{"compound": "Ar diffusion along the Σ5 (310)[001] symmetric tilt grain boundary in fcc Rh", "method": "RPBE", "remark": "the same calculation in r2SCAN missed its lab check", "E_seg relative to the most stable bulk Rh site (negative = bound) [eV]": -2.08}